At the r²SCAN+D3(BJ) level, Br1 I1 S2 Sc2 (Pmm2) shows a lattice parameter a of 3.825 Å, a lattice parameter b of 5.076 Å and a lattice parameter c of 8.474 Å.

According to AM05, Cl substituting for Se ($\mathrm{Cl_{Se}}$) in Ag1 Sc1 Se2 (P$\bar{4}$2$_1$m) (1 in 16) (remark: doubtful: the run may have ended in a false, metastable or unconverged electronic or spin state) has a total magnetic moment per cell of 0.001 Bohr magnetons and a maximum atom-resolved spin moment of 0.000 Bohr magnetons.

At the MEAM (force field) level, Mn6Fe6Co2Ni (Cm) shows a bulk modulus B of 164 GPa.

At the SG4 level, the (010) surface of Sc3SiTe2 (C2/m) (18.0 Å film) shows a density of states N(E) averaged over approximately E$_F$ ± 0.2 eV of 0.456 states/eV per atom.

According to DFT (PBEsol), Br substituting for O ($\mathrm{Br_{O}}$) (site 3 of 3) in thortveitite (Sc$_2$Si$_2$O$_7$) (1 in 21) has a total magnetic moment per cell of 0.976 Bohr magnetons and a maximum atom-resolved spin moment of 0.190 Bohr magnetons.

At the DFT (r2SCAN) level, the (010) surface of Hf5Ga (Cmmm) (13.1 Å film) shows a density of states N(E) averaged over approximately E$_F$ ± 0.2 eV of 1.390 states/eV per atom.

At the SCAN level, As1 Cs2 Tl1 (P2$_1$/m) (remark: doubtful: it includes the strain energy of another functional's geometry) shows a heat of formation of -0.43 eV atom⁻¹.

According to r²SCAN+rVV10, a Ba2 Cu3 O5(010) slab (Immm) (5.9 Å film) has a theoretical band gap of 0.00 eV.

At the DFT (PBEsol) level, S substituting for O ($\mathrm{S_{O}}$) (site 2 of 3) in Ca1 Mg3 O4 (Pmmm) (1 in 16) shows a theoretical largest gap near E$_F$ of 3.707 eV and a theoretical energy separation between the highest filled and lowest empty states of 3.707 eV.

At the DFT (PBEsol) level, Mo4 V3 (I4/mmm) shows an elastic modulus C$_{33}$ of 433.7 GPa, an elastic modulus C$_{44}$ of 63.48 GPa, a polycrystalline Poisson's ratio ν (Hill average) of 0.340, a longitudinal sound velocity v$_l$ (polycrystalline) of 6.403 km s⁻¹, a speed of sound (shear waves, polycrystal) of 3.153 km s⁻¹ and a θ$_D$ from the mean sound velocity of 435.3 K.

At the r²SCAN+SOC level, C3 Ge2 N3 Zr8 (P$\bar{3}$m1) shows a density of states N(E) averaged over approximately E$_F$ ± 0.4 eV of 0.293 states/eV per atom.

At the HISS+SOC level, a C4 Si1 Ta2 Zr1(11$\bar{2}$0) slab (P3m1) (6.7 Å film) (remark: doubtful: this k-mesh is coarse for a metal) shows an IP of 4.20 eV.

At the SevenNet-l3i5 (machine-learned potential) level, a C2 Hf1 N1 Ti2(110) slab (I4mm) (4.4 Å film) shows a γ$_{surf}$ of 1.45 J/m².

According to DFT (r2SCAN), a Cd2 Mg1 S6 Zn3(10$\bar{1}$0) slab (P31m) (11.7 Å film) has an IP of 6.42 eV.

According to DFT (r2SCAN), Fe substituting for Mo ($\mathrm{Fe_{Mo}}$) in Cr1 Mo2 W1 (P4/mmm) (1 in 16) has a spin polarization near E$_F$ of 13.09 % and a maximum atom-resolved spin moment of 2.869 Bohr magnetons.

At the r²SCAN+SOC level, Ir substituting for Pt in Pt2Al (Fm-3m) (1 in 16) shows a density of states N(E) averaged over approximately E$_F$ ± 0.4 eV of 0.342 states/eV per atom.

At the HISS level, a Hg1 Mg1 O2(001) slab (C2/c) (5.3 Å film) shows a theoretical band gap of 4.78 eV.

According to HISS, a neutral N vacancy in ZnPbTi4N2 (P-6m2) (32-atom cell) has a density of states N(E) averaged over approximately E$_F$ ± 0.4 eV of 0.443 states/eV per atom.

At the DFT (PBEsol) level, Ba2 O3 S3 Sn2 (Fmmm) (remark: doubtful) shows a density of states N(E) averaged over approximately E$_F$ ± 0.4 eV of 0.292 states/eV per atom.

At the vdW-DF-cx level, Ag substituting for Si ($\mathrm{Ag_{Si}}$) in γ-Ni$_2$SiO$_4$ (1 in 4) shows a total magnetic moment per cell of 12.97 Bohr magnetons and a maximum atom-resolved spin moment of 1.494 Bohr magnetons.

According to DFT (r2SCAN), a clinopyroxene CaZnGe$_2$O$_6$(001) slab (7.9 Å film) has an IP of 6.79 eV.

According to DFT (PBEsol), an Al2 Ca3 Ge4(110) slab (C2/m) (3.8 Å film) has a γ$_{surf}$ of 0.96 J/m².

According to DFT (r2SCAN), a neutral Nb vacancy in HfTi5Nb2N8 (I4/mmm) (32-atom cell, from the pure elements) (remark: doubtful) has an energy of formation of 1.52 eV.

At the PBEsol+DMFT level, a substitutional Pt atom ($\mathrm{Pt_{Cr}}$) in alpha-Cr (1 in 32) shows a max. long-lived d moment (PM state) of 0.201 Bohr magnetons and a largest instantaneous d-shell magnetic moment of 1.959 Bohr magnetons.

At the PET-OMat-S (machine-learned potential) level, Ni2ZrGe2 (P4/nmm) (remark: without LO-TO splitting) shows a highest Γ-point phonon frequency of 320 1/cm.

According to hybrid DFT (HSE06), a neutral Sr-on-Ca antisite (site 3 of 3) in SrCa5Ag6 (P2/m) (24-atom cell, from the pure elements) (remark: doubtful: it includes the strain energy of another functional's geometry) has an energy of formation of 0.29 eV.

At the PBEsol+D3(BJ) level, a rhombohedral KO$_3$I(11$\bar{2}$0) slab (R3m) (9.2 Å film) (remark: doubtful: it includes the strain energy of another functional's geometry) shows a γ$_{surf}$ of 0.44 J/m².

At the MACE-MPA-0 (machine-learned potential) level, Sn substituting for Ga ($\mathrm{Sn_{Ga}}$) (site 1 of 5) in Ba2 Cu1 Ga7 (C222) (1 in 21) shows an energy of substitution of 0.10 eV.

At the DFT (r2SCAN) level, the (100) surface of Au2Cu2SnBi (I4mm) (6.3 Å film) shows a mean nearest-neighbour distance of 2.651 Å, a slab thickness between the outermost nuclei of 4.626 Å and a smallest interatomic separation of 2.551 Å.

According to DFT (PBEsol), Fe1 Ge1 Hf1 (I4/mmm) has a net spin moment of 0.52 μ_B/atom.

According to hybrid DFT (HSE06), the neutral Ba vacancy ($\mathrm{V_{Ba}}$) (16-fold site) in Al5 Ba5 Si1 (P$\bar{6}$m2) (44-atom cell, from the pure elements) (remark: doubtful: it includes the strain energy of another functional's geometry) has an energy of formation of 1.54 eV.

According to r²SCAN+SOC, Rh1 Sn1 (P6$_3$/mmc) has a density of states N(E) averaged over approximately E$_F$ ± 0.2 eV of 0.366 states/eV per atom and a ⟨v$_F$⟩ of 8.078 10⁵ m/s.